Within PBEsol ΔSCF on r2SCAN+rVV10 geometries, a Si atom (bonded to 3 Cl, and to Ta of the surface) of intact adsorbed Si2Cl6 on bare cubic TaN(100), distorted (coverage 0.65 per nm²) (remark: not checked against measurements; the thin slab distorts; the surface is metastable, as it has a lower form; partly dissociated, with a bond stretched by over 18%; the slab is probably too thin, so it may be 0.4 eV off) is found to have a Si 2p3/2 binding energy shift with respect to Si bound to 3 Cl and another Si in gaseous Si$_2$Cl$_6$ (adsorbate-free surface's work function added) of -3.61 eV.

A Si atom (bonded to 2 Cl, and to 4 W of the surface) of intact adsorbed SiH2Cl2 on clean W(110) surface (coverage 0.88 per nm²) was studied in r2SCAN ΔSCF on r2SCAN+rVV10 geometries (remark: not checked against measurements; at best metastable, as a reacted form is lower), where its Si 2p3/2 CLS (reference: Si bonded to 2 H and 2 Cl in SiH$_2$Cl$_2$ gas, adsorbate-free surface WF added) equals -2.84 eV, its initial-state ΔBE of Si 2p3/2 (reference: Si bonded to 2 H and 2 Cl in SiH$_2$Cl$_2$ vapor, work function of the adsorbate-free surface added) equals 0.46 eV and its final-state (screening) part of the Si 2p3/2 shift (relative to Si bonded to 2 H and 2 Cl in gaseous SiH2Cl2, after adding the adsorbate-free surface's work function) equals -3.30 eV.

A Si atom (in C3H9Si; bonded to 3 C, and to F of the surface) of reacted SiMe3Cl (split into C3H9FSi (with F from the slab, with no bond to the surface) and Cl (on Zn)) on fluorinated wurtzite ZnO(0001), with 5.6 bridging F per nm² (coverage 0.92 per nm²) was studied in HSE06 ΔSCF on r2SCAN+rVV10 geometries (remark: not checked against measurements; the slab has an unscreened polarization field; other products may be lower), where its Si 2p3/2 core-level shift with respect to Si bound to 3 C and Cl in gaseous trimethylchlorosilane equals 0.21 eV.

A Si atom (in Cl2HSi; bonded to H and 2 Cl, and to O of the surface) of reacted SiHCl3 (split into Cl2HSi (on Ga and O) and Cl (on Ga)) on bare β-Ga2O3(010) (coverage 0.73 per nm²) was studied in r2SCAN ΔSCF on r2SCAN+rVV10 geometries (remark: not checked against measurements; the surface is metastable, as it has a lower form; other products may be lower), where its Si 2p3/2 core-electron binding energy shift (ΔCEBE) from Si attached to H and 3 Cl in gaseous SiHCl$_3$ equals -0.40 eV, its initial-state effect on the silicon 2p3/2 binding-energy shift with respect to Si bound to H and 3 Cl in gas-phase SiHCl$_3$ equals 0.69 eV and its final-state (screening) contribution to the Si 2p3/2 binding-energy shift relative to Si bonded to H and 3 Cl in gaseous SiHCl$_3$ equals -1.09 eV.